DFT results

With PBEsol, we obtain for neutral interstitial Hf in HfO₆Pt₂ (space group P3̄1m) (pure-element reservoirs, 27-atom supercell) a formation enthalpy of -2.46 eV.
With LDA, we obtain for a neutral Ca vacancy in PbFCl-type CaHCl (space group P4/nmm) (48-atom cell, from the pure elements) (remark: doubtful: it includes the strain energy of another functional's geometry) a formation enthalpy of 7.85 eV.
With PBEsol, we obtain for a neutral Si antisite on the Ge site (site 2 of 2) in Ge₂SiSn (space group Pmc2₁) (pure-element reservoirs, 32-atom supercell) (remark: doubtful: it includes the strain energy of another functional's geometry) a formation enthalpy of 0.08 eV.
With PBEsol, we obtain for a neutral interstitial B atom in Al₈Ca₃Y (space group P3m1) (pure-element reservoirs, 36-atom supercell) a formation enthalpy of 1.60 eV.